| Formula | Symmetry | Method | Result |
|---|---|---|---|
| yttrium vanadium germanide YVGe₃ | P6₃/mmc | r2SCAN | Y 4d projected DOS at the Fermi level (states/eV per Y atom) 0.069; V 3d projected DOS at the Fermi level (states/eV per V atom) 0.52; Ge 4s projected DOS at the Fermi level (states/eV per Ge atom) 0.002; Ge 4p projected DOS at the Fermi level (states/eV per Ge atom) 0.062 |
| Sc2Ni3Cu | P63/mmc | r2SCAN | Sc 3d projected DOS at the Fermi level (states/eV per Sc atom) 0.48; Ni 3d projected DOS at the Fermi level (states/eV per Ni atom) 0.36; Cu 3d projected DOS at the Fermi level (states/eV per Cu atom) 0.12 |